Task: estimate the RPBE result for the fluorine-containing Σ75 asymmetric boundary (3 -4 0)/(2 -11 10) (52.2° misorientation) in RuAl (CsCl type) (minimum-energy arrangement found, solute density 3.0 atoms nm⁻²) (remark: not checked against measurements; the solute changed the boundary's structure; counted from an added atom in the bulk, though it's lower there on a host's site).
Answer: segregation energy from an interstitial site in bulk RuAl (negative if bound) (mean per solute atom) -3.72 eV